DFT results

Task: estimate the r2SCAN on HSE06 geometries result for Y on Sn's site in rutile SnO2 in P42/mnm (charge 0, spin 1/2, about Cs symmetry, nucleus: Sn with 6 O at 2.03 to 2.08 Å, 4.96 Å from the atom with the most spin, mean of 2 alike) (remark: the isotropic part lacks core polarization).
Answer: isotropic ¹¹⁹Sn hyperfine coupling a 23.7 MHz and axial ¹¹⁹Sn hyperfine coupling b (A∥ = a + 2b) -0.41 MHz